Computed values

At the HSE06 ΔSCF on r2SCAN geometries level, an O atom (of a hydroxyl; neighbours Ga at 2.12 Å (which has 5 O), In at 2.23 Å (5 O), In at 2.25 Å (5 O); H at 0.989 Å; 0.99 Å from the defect) at interstitial H (charge +1; as a hydroxyl; nearest metals In at 2.4 Å, Ga at 2.6 Å, In at 2.7 Å, In at 2.9 Å and Ga at 3.2 Å) in amorphous InGaO_x (In/Ga = 3/1) (remark: a learned potential made the glass; without the cell's charged background, about 0.2 eV higher per unit of positive charge) shows an O 1s XPS binding energy shift vs. the mean over O atoms in the defect-free film of 2.22 eV.

According to r2SCAN ΔSCF on HSE06 geometries, an O atom (bonded to 3 Al at 1.79 to 2.17 Å; 5.1 Å from the defect's centre; 4.7 Å into the amorphous Al2O3 from the interface at the N face (000-1) of GaN) at an O vacancy (charge 0; 4.8 Å into the amorphous Al2O3 from the interface at the Ga face (0001) of GaN) in a stack of Al2O3/GaN(0001) stack (remark: atoms' shifts narrowly missed their lab check; one small model of the interface; the glass has partly ordered) has an O 1s chemical shift from the average binding energy in the bulk-like region of the amorphous Al2O3 in the absence of the defect of -0.91 eV.

According to PBEsol ΔSCF on HSE06 geometries, an O atom (bonded to 2 Si at 1.60 Å with an angle of 144°; 6.0 Å into the amorphous SiO2 from the interface) in a stack of SiO2/Si0.75Ge0.25(001) stack (unstrained substrate) (remark: atoms' shifts narrowly missed their lab check; one small model of the interface; the alloy is an ordered stand-in) has an O 1s CLS vs. mean BE inside a-SiO2 of -0.05 eV, an O 1s XPS shift (initial-state part, referenced to the average peak position inside the amorphous SiO2 film) of -0.17 eV and a core-hole screening contribution to the O 1s shift with respect to the average line in the interior of the amorphous SiO2 of 0.12 eV.

At the LAK ΔSCF on r2SCAN geometries level, an O atom (bonded to 2 Si at 1.62 to 1.71 Å with an angle of 96°; 2.6 Å from the defect's centre; 3.8 Å into the amorphous SiO2 from the electrode's outer plane) at interstitial O (2.0 Å into the amorphous SiO2 from the electrode's outer plane) in a stack of amorphous SiO2 between TiN(001) electrodes with 1.7 more O per nm² (remark: atoms' shifts narrowly missed their lab check; one small model of the interface; the shift's zero is unsure by a few tenths of an eV) shows an O 1s binding energy shift with respect to the average in defect-free amorphous SiO2 at 3–5.5 Å from the metal of -1.42 eV.

According to r2SCAN ΔSCF on r2SCAN+rVV10 geometries, an O atom (bonded to C, and to Ti of the surface; O-C 1.22 Å, O-surface Ti 2.14 Å; one of 2 alike) of intact adsorbed tricarbonyl(2,3-dimethylbutadiene)ruthenium on pristine TiN (100) facet (at a coverage of 0.86/nm²) (remark: not checked against measurements) has an O 1s binding energy shift vs. C-bonded O in gaseous Ru(dmbd)(CO)3 after adding the work function of the surface without the adsorbate of -4.09 eV, an initial-state part of the O 1s shift (relative to O bonded to C in gaseous Ru(dmbd)(CO)3, after adding the adsorbate-free surface's work function) of -1.62 eV and a final-state (screening) part of the O 1s shift (relative to O bonded to C in gaseous Ru(dmbd)(CO)3, after adding the adsorbate-free surface's work function) of -2.47 eV.

According to HSE06 ΔSCF on r2SCAN+rVV10 geometries, an O atom (in a molecule with no bond to the surface; bonded to S; accepting 2 H bonds from O) of intact adsorbed MeSO3H on (101) surface of α-cristobalite SiO2 with a single-silanol density of 4.9 nm⁻² (at a coverage of 0.61/nm²) (remark: not checked against measurements) has an O 1s CLS w.r.t. the S-bound O site of gas-phase MsOH of -0.52 eV.

According to HSE06 ΔSCF on r2SCAN geometries, an O atom (neighbours Ga at 1.88 Å (which has 4 O), Ga at 1.91 Å (6 O), Zn at 1.94 Å (4 O); 2.53 Å from the defect) at interstitial H (charge -1; as H on metal; nearest metals Ga at 1.5 Å, Ga at 2.0 Å, Ga at 3.2 Å, Zn at 3.3 Å and Ga at 3.6 Å) in amorphous GaZnO_x (Ga/Zn = 5/1) (remark: not checked against measurements; a learned potential made the glass; usually not the lowest form at this charge; includes a lasting rearrangement of the glass; without the cell's charged background, about 0.2 eV higher per unit of positive charge) has an O 1s XPS binding energy shift vs. the mean over O atoms in the defect-free film of -0.90 eV.

At the r2SCAN ΔSCF level, an O atom (neighbours Ga at 1.83 Å (which has 4 O), Ga at 1.87 Å (5 O), In at 2.22 Å (5 O); 3.32 Å from the defect) at an O vacancy (charge 0; the missing O was bonded to 2 In and 1 Zn; nearest metals In at 1.8 Å, In at 1.9 Å, Zn at 2.0 Å, Ga at 3.0 Å and Zn at 3.4 Å) in a-InGaZnO4 obtained at a quenching rate of 3 K ps⁻¹ (remark: not checked against measurements; a learned potential made the glass) shows an O 1s XPS binding energy shift vs. the mean over O atoms in the defect-free film of -0.58 eV.

At the LAK ΔSCF on r2SCAN geometries level, an O atom (neighbours Ga at 1.84 Å (which has 4 O), Ga at 1.86 Å (4 O), Zn at 1.90 Å (4 O); 2.65 Å from the defect) at an O vacancy holding one H (charge +1; as H on metal; the missing O was bonded to 3 Ga; nearest metals Ga at 1.7 Å, Ga at 2.7 Å, Zn at 3.2 Å, Ga at 3.3 Å and Zn at 3.5 Å) in amorphous In-Ga-Zn-O (In:Ga:Zn = 1:2:1) (remark: not checked against measurements; a learned potential made the glass; without the cell's charged background, about 0.2 eV higher per unit of positive charge) shows an O 1s XPS binding energy shift vs. the mean over O atoms in the defect-free film of 0.54 eV.

At the PBEsol ΔSCF on r2SCAN+rVV10 geometries level, an O atom (in C2H3O; bonded to C, and to Ir of the surface) of reacted acetic acid (split into C2H3O (on Ir and O) and OH (on Ir)) on p(2×2)-O/Ir(111) (0.25 ML, fcc hollow) (at a coverage of 0.98/nm²) (remark: not checked against measurements; other products may be lower) shows a ΔBE(O 1s) vs. O bonded to C in AcOH(g) (adsorbate-free surface work function Φ added) of -1.18 eV.

At the HSE06 ΔSCF on r2SCAN geometries level, a Zn-on-Ge substitution in argutite (germanium dioxide) (charge -2, atom: O with 2 Ge at 1.81 Å and 1 Zn at 2.00 Å, 2.0 Å from the defect) (remark: such values missed their lab check) shows an O 1s core-electron binding energy shift (ΔCEBE) relative to the pristine lattice of -1.57 eV.

At the r2SCAN ΔSCF level, the H–O complex (H_i–O_i) in c-silicon (charge -1, atom: O with 2 Si at 1.60 to 1.68 Å, part of the defect) (remark: such values missed their lab check; one k-point can split like atoms by about 0.3 eV) shows a ΔEB(O 1s) relative to O_i (q = 0) of -0.99 eV, an initial-state contribution to the O 1s core-level shift relative to interstitial O in charge state 0 of -0.79 eV and a final-state component of the O 1s CLS (vs. O_i with q = 0) of -0.20 eV.

At the PBEsol ΔSCF on r2SCAN geometries level, an O atom (bonded to 3 Hf at 2.00 to 2.13 Å; 2.8 Å from the defect's centre; 4.2 Å into the monoclinic HfO2(010) from the electrode's outer plane) at F on O's site (2.0 Å into the monoclinic HfO2(010) from the electrode's outer plane) in a stack of monoclinic HfO2(010) sandwiched between TiN(001) electrodes with an excess of 3.7 O atoms/nm² (remark: atoms' shifts narrowly missed their lab check; one small model of the interface) shows an EB(O 1s, with defect) − EB(O 1s, same atom without defect) of 0.17 eV, an O 1s core-level shift in the initial-state approximation, with respect to the same atom in the absence of the defect of 0.12 eV and a final-state component of the O 1s CLS vs. the same atom in the defect-free cell of 0.05 eV.

According to LAK ΔSCF on r2SCAN geometries, an O atom (of a hydroxyl; neighbours In at 2.09 Å (which has 5 O), In at 2.17 Å (6 O); H at 0.980 Å; 0.98 Å from the defect) at interstitial H (charge +1; as a hydroxyl; nearest metals Zn at 2.3 Å, In at 2.6 Å, In at 2.8 Å, In at 2.9 Å and Zn at 3.2 Å) in amorphous InZnO_x (In/Zn = 1/2) (remark: a learned potential made the glass; without the cell's charged background, about 0.2 eV higher per unit of positive charge) has an O 1s XPS binding energy shift vs. the mean over O atoms in the defect-free film of 1.53 eV.

According to PBEsol ΔSCF on HSE06 geometries, an O atom (bonded to 3 Al at 1.79 to 1.91 Å; 1.1 Å into the amorphous Al2O3 from the SiO2/Al2O3 interface nearest the channel's lower face) in a stack of Al2O3/SiO2 on a (001)-oriented silicon substrate (remark: atoms' shifts narrowly missed their lab check; one small model of the interface; includes this model's interface dipole) has an O 1s XPS chemical shift referenced to the mean line in the interior of the amorphous SiO2 above the channel of -1.14 eV, an O 1s ΔBE (initial-state part, ref. mean BE inside a-SiO2 on the top side of the channel) of -0.69 eV and a core-hole screening component of the oxygen 1s XPS shift from the mean peak position inside the amorphous SiO2 covering the channel's top face of -0.45 eV.

According to r2SCAN ΔSCF on HSE06 geometries, an O atom (bonded to 1 Si at 1.60 Å and 1 Hf at 1.95 Å with an angle of 172°; 1.6 Å into the amorphous HfO2 from the SiO2/HfO2 interface nearest the channel's lower face) in a stack of HfO2/SiO2 on Si(110) (remark: atoms' shifts narrowly missed their lab check; one small model of the interface; includes this model's interface dipole) has an O 1s XPS chemical shift referenced to the mean line in the interior of the amorphous SiO2 above the channel of -1.27 eV.

According to r2SCAN ΔSCF on HSE06 geometries, an O atom (bonded to 1 Si at 1.67 Å, 1 Zr at 2.03 Å and 1 Hf at 2.32 Å; 2.0 Å from the defect's centre; 0.1 Å into the amorphous SiO2 from the interface) at an O vacancy (charge 0; 0.3 Å into the orthorhombic Hf0.5Zr0.5O2 from the interface) in a stack of Hf0.5Zr0.5O2 (orthorhombic, (100) orientation) on SiO2 (amorphous) (remark: atoms' shifts narrowly missed their lab check; one small model of the interface; the alloy is an ordered stand-in) has an EB(O 1s, with defect) − EB(O 1s, same atom without defect) of -0.32 eV.

According to PBEsol ΔSCF on r2SCAN+rVV10 geometries, an O atom (bonded to H and C, and to Al of the surface) of intact adsorbed MeOH on bare NiAl(110) (coverage 1.08 per nm²) (remark: not checked against measurements) has a core-level O 1s binding-energy shift (relative to O bonded to H and C in gaseous MeOH, after adding the adsorbate-free surface's work function) of -0.47 eV.

According to r2SCAN ΔSCF, an O atom (of a hydroxyl; neighbours In at 2.12 Å (which has 5 O), In at 2.16 Å (5 O), Zn at 2.46 Å (5 O); H at 1.040 Å; 1.04 Å from the defect) at interstitial H (charge +1; as a hydroxyl; nearest metals Zn at 2.4 Å, In at 2.5 Å, Zn at 2.6 Å, In at 2.7 Å and Zn at 2.7 Å) in amorphous InZnO_x (In/Zn = 1/1) (remark: a learned potential made the glass; includes a lasting rearrangement of the glass; without the cell's charged background, about 0.2 eV higher per unit of positive charge) has an O 1s XPS binding energy shift vs. the mean over O atoms in the defect-free film of 0.69 eV.

At the r2SCAN ΔSCF level, O on C's site next to a vacancy of Si in 4H-SiC [P63mc] (4H polytype, charge -2, on the Si site with 4 C at 1.88 to 1.89 Å and the C site with 4 Si at 1.88 to 1.90 Å, atom: O with 3 Si at 1.83 Å, part of the defect) (remark: such values missed their lab check) shows an O 1s core-level binding energy shift relative to substitutional O on the C site in charge state +2 of -1.75 eV, an initial-state term of ΔEB(O 1s) (reference: O on the C site, defect charge +2) of -2.35 eV and a final-state relaxation contribution to the O 1s BE shift (reference: O on the C sublattice at charge +2) of 0.60 eV.

At the r2SCAN ΔSCF on HSE06 geometries level, an O atom (bonded to 2 Si at 1.64 to 1.66 Å with an angle of 134°; 2.7 Å from the defect's centre; 3.1 Å into the amorphous SiO2 from the interface) at an O vacancy (charge 0; 5.3 Å into the amorphous SiO2 from the interface) in a stack of SiO2 on (001)-oriented Si (remark: atoms' shifts narrowly missed their lab check; one small model of the interface) shows an EB(O 1s, with defect) − EB(O 1s, same atom without defect) of -0.33 eV.

According to HSE06 ΔSCF on r2SCAN+rVV10 geometries, an O atom (bonded to H and C, and to Al of the surface) of intact adsorbed MeOH on pristine α-Al2O3(0001) (at a coverage of 0.73/nm²) (remark: not checked against measurements) has an O 1s core-level shift relative to O bonded to H and C in gas-phase methanol of 1.22 eV.

At the r2SCAN ΔSCF level, the O–O complex (O_i–O_i) in beta-silicon nitride (charge 0, on the N site with 3 Si at 1.73 to 1.74 Å, atom: O with 2 Si at 1.58 to 1.83 Å, part of the defect) (remark: such values missed their lab check) shows an O 1s core-level binding energy shift relative to substitutional O on the N site in charge state +1 of -3.31 eV, an initial-state term of ΔEB(O 1s) (reference: O on the N site, defect charge +1) of -3.40 eV and a final-state relaxation contribution to the O 1s BE shift (reference: O on the N sublattice at charge +1) of 0.09 eV.

According to PBEsol ΔSCF on r2SCAN+rVV10 geometries, an O atom (bonded to 2 Al and 2 Ru of the surface; one of 2 alike) of reacted O2 (split into 2 × O (on Al and Ru)) on bare RuAl(110) (coverage 1.00 per nm²) (remark: not checked against measurements; other products may be lower) has a XPS chemical shift of O 1s vs. O bonded to 2 H in H2O(g) (adsorbate-free surface work function added) of -5.15 eV.

At the HSE06 ΔSCF level, an O atom (bonded to 3 Al at 1.75 to 2.02 Å; 2.8 Å from the defect's centre; 3.1 Å into the amorphous Al2O3 from the interface) at an O vacancy (charge 0; 2.0 Å into the amorphous Al2O3 from the interface) in a stack of amorphous Al2O3 on amorphous InGaZnO4 (remark: atoms' shifts narrowly missed their lab check; one small model of the interface; includes a wider rearrangement of the stack; the band offset between the layers probably has the wrong sign; not converged with the cell's size) shows an O 1s chemical shift from the average binding energy in the bulk-like region of the amorphous InGaZnO4 in the absence of the defect of 0.51 eV.

According to PBEsol ΔSCF on r2SCAN+rVV10 geometries, an O atom (bonded to H and C, and to W of the surface; donating an H bond to O) of intact adsorbed hexafluoroacetylacetone (enol) on bare W(110) (coverage 0.88 per nm²) (remark: not checked against measurements) has a core-level O 1s binding-energy shift (relative to O bonded to H and C in gaseous Hhfac, after adding the adsorbate-free surface's work function) of -2.58 eV.

At the HSE06 ΔSCF level, an O atom (bonded to 1 Si at 1.66 Å and 2 Hf at 2.18 to 2.26 Å; 2.1 Å from the defect's centre; 0.1 Å into the amorphous SiO2 from the interface) at an O vacancy (charge +2; 0.5 Å into the monoclinic HfO2 from the interface) in a stack of monoclinic HfO2(001) film on an amorphous SiO2 substrate (remark: atoms' shifts narrowly missed their lab check; one small model of the interface; atoms move off their sites; includes this model's interface dipole) shows a shift in the oxygen 1s binding energy from its average in the interior of the monoclinic HfO2 in the structure without the defect of 1.90 eV.

At the HSE06 ΔSCF on r2SCAN geometries level, an O atom (of a hydroxyl; neighbours Zn at 2.07 Å (which has 5 O), Zn at 2.24 Å (4 O), In at 2.27 Å (6 O); H at 0.982 Å; 0.98 Å from the defect) at interstitial H (charge -1; as a hydroxyl; nearest metals Zn at 2.3 Å, Zn at 2.4 Å, Ga at 2.5 Å, Ga at 2.6 Å and In at 2.6 Å) in amorphous In-Ga-Zn-O (In:Ga:Zn = 3:1:1) (remark: a learned potential made the glass; it may ionize in a larger cell; metals trap two of the electrons, and in HSE06 such forms are almost never as stable as charge +1; without the cell's charged background, about 0.2 eV higher per unit of positive charge) shows an O 1s XPS binding energy shift vs. the mean over O atoms in the defect-free film of 1.40 eV.

At the r2SCAN ΔSCF on r2SCAN+rVV10 geometries level, an O atom (in CH3O3S; bonded to S, and to Hf of the surface; one of 2 alike) of the adsorbed product of the step OH* + MeSO3H → O3SMe* + H2O on hydroxylated (-111) face of monoclinic-phase HfO2 bearing 2.3 terminal and 2.3 bridging OH groups per square nanometer (at a coverage of 0.76/nm²) (remark: not checked against measurements; the product may have lower forms) shows an O 1s CLS w.r.t. the S-bound O site of gas-phase MsOH of -0.93 eV, an initial-state part of the O 1s shift (relative to O bonded to S in gaseous MeSO3H) of 0.68 eV and a final-state (screening) part of the O 1s shift (relative to O bonded to S in gaseous MeSO3H) of -1.61 eV.

According to HSE06 ΔSCF, an O atom (bonded to 4 Al at 1.80 to 2.04 Å; 4.4 Å from the defect's centre; 4.1 Å into the amorphous Al2O3 from the interface) at an O vacancy (charge +2; 3.1 Å into the amorphous Al2O3 from the interface) in a stack of ZrO2 on Al2O3 (both amorphous) (remark: atoms' shifts narrowly missed their lab check; one small model of the interface; includes a wider rearrangement of the stack; atoms move off their sites; the defect has rebonded away from its first site; not converged with the cell's size) has an EB(O 1s, with defect) − EB(O 1s, same atom without defect) of 1.09 eV.

According to HSE06 ΔSCF on r2SCAN geometries, the vacancy–vacancy complex (V_O–V_O) in α-beryllium oxide (charge +2, atom: O with 5 Be at 1.65 to 2.06 Å, 2.6 Å from the defect) (remark: such values missed their lab check) has an O 1s core-electron binding energy shift (ΔCEBE) relative to the pristine lattice of 1.19 eV.

According to HSE06 ΔSCF on r2SCAN geometries, an O atom (neighbours Ga at 1.84 Å (which has 4 O), Ga at 1.84 Å (4 O), Zn at 2.21 Å (4 O); 2.7 Å from the defect) at an O vacancy holding one H (charge +1; as H on metal; the missing O was bonded to 1 In and 2 Ga; nearest metals Ga at 2.0 Å, In at 2.0 Å, Ga at 2.4 Å, Ga at 3.5 Å and Zn at 3.5 Å) in amorphous In-Ga-Zn oxide (In:Ga:Zn = 2:3:1) (remark: not checked against measurements; a learned potential made the glass; without the cell's charged background, about 0.2 eV higher per unit of positive charge) has an O 1s XPS binding energy shift vs. the mean over O atoms in the defect-free film of -0.05 eV.